DFT results

wurtzite CdS [P63mc], interstitial Fe, in the growth that favours it most, with chemical potentials relative to the elements of 0 eV for Fe by r²SCAN+rVV10 with HSE06 band edges (remark: a lower state may be missing; an unsure finite-size correction; not checked against measurements) -> formation energy in the +3 charge state with the Fermi level at the valence band maximum -0.86 eV